Ta4Ti (#166); HISS; second-order elastic constant C33 321.0 GPa; second-order elastic constant C44 51.14 GPa; Poisson's ratio (Voigt–Reuss–Hill average) 0.364; speed of sound (longitudinal, polycrystalline) 4.342 km s⁻¹; polycrystalline transverse sound velocity 2.005 km s⁻¹; Debye temperature from elastic wave velocities 257.1 K
CaLa2Zn (#123); DFT-PBEsol; second-order elastic constant C33 26.20 GPa; second-order elastic constant C44 24.70 GPa; Drude plasma energy ħω_p averaged over directions 3.000 eV; basal-plane Drude plasma energy ħω_p 2.928 eV; intraband plasma energy for polarisation parallel to the c axis 3.139 eV; directionally averaged resistivity–mean free path product 19.43 10⁻¹⁶ Ω m²
LuMo5 (#123); DFT-r2SCAN; second-order elastic constant C33 282.6 GPa; second-order elastic constant C44 78.34 GPa; Poisson's ratio (Voigt–Reuss–Hill average) 0.293; speed of sound (longitudinal, polycrystalline) 5.350 km s⁻¹; polycrystalline transverse sound velocity 2.897 km s⁻¹; Debye temperature from elastic wave velocities 374.6 K
Al2BaS4 (#97); DFT-r2SCAN; second-order elastic constant C33 110.3 GPa; second-order elastic constant C44 21.82 GPa; Poisson's ratio (Voigt–Reuss–Hill average) 0.251; speed of sound (longitudinal, polycrystalline) 4.702 km s⁻¹; polycrystalline transverse sound velocity 2.710 km s⁻¹; Debye temperature from elastic wave velocities 303.7 K
Sc3CoAl3Ga2 (P-62m); DFT-PBEsol; second-order elastic constant C33 174.5 GPa; second-order elastic constant C44 98.51 GPa; Poisson's ratio (Voigt–Reuss–Hill average) 0.208; speed of sound (longitudinal, polycrystalline) 6.692 km s⁻¹; polycrystalline transverse sound velocity 4.062 km s⁻¹; Debye temperature from elastic wave velocities 523.0 K
ordered IrIn0.5Ga0.5 (#123); DFT (LDA); second-order elastic constant C33 298.8 GPa; second-order elastic constant C44 81.78 GPa; Poisson's ratio (Voigt–Reuss–Hill average) 0.339; speed of sound (longitudinal, polycrystalline) 4.602 km s⁻¹; polycrystalline transverse sound velocity 2.274 km s⁻¹; Debye temperature from elastic wave velocities 308.4 K
Ag2As2LaSr (#164); DFT-PBEsol; second-order elastic constant C33 73.66 GPa; second-order elastic constant C44 34.00 GPa; Drude plasma energy ħω_p averaged over directions 2.643 eV; basal-plane Drude plasma energy ħω_p 3.050 eV; intraband plasma energy for polarisation parallel to the c axis 1.533 eV; directionally averaged resistivity–mean free path product 29.43 10⁻¹⁶ Ω m²
NbV5 (#164); DFT-PBEsol; second-order elastic constant C33 225.6 GPa; second-order elastic constant C44 57.67 GPa; Drude plasma energy ħω_p averaged over directions 5.948 eV; intraband plasma energy for polarisation parallel to the c axis 6.218 eV; directionally averaged resistivity–mean free path product 5.303 10⁻¹⁶ Ω m²; product of resistivity and electron mean free path in the ab plane 5.359 10⁻¹⁶ Ω m²
Lu4O9Sr3 (#146); DFT-PBEsol; second-order elastic constant C33 239.2 GPa; second-order elastic constant C44 42.49 GPa; highest zone-center phonon frequency of the computed cell 662.4 1/cm; Poisson's ratio (Voigt–Reuss–Hill average) 0.307; speed of sound (longitudinal, polycrystalline) 5.123 km s⁻¹; polycrystalline transverse sound velocity 2.703 km s⁻¹
PtRuNi2Si2 (P4mm); DFT-HSE06; second-order elastic constant C33 388.1 GPa; second-order elastic constant C44 99.50 GPa; Poisson's ratio (Voigt–Reuss–Hill average) 0.371
RuTa4W (#123); DFT-PBEsol; second-order elastic constant C33 362.5 GPa; second-order elastic constant C44 87.45 GPa; Drude plasma energy ħω_p averaged over directions 5.639 eV; basal-plane Drude plasma energy ħω_p 6.116 eV; intraband plasma energy for polarisation parallel to the c axis 4.539 eV; directionally averaged resistivity–mean free path product 10.94 10⁻¹⁶ Ω m²
Se4TaTe2Zr2 (#156); rVV10; second-order elastic constant C33 47.03 GPa; second-order elastic constant C44 13.11 GPa; Poisson's ratio (Voigt–Reuss–Hill average) 0.245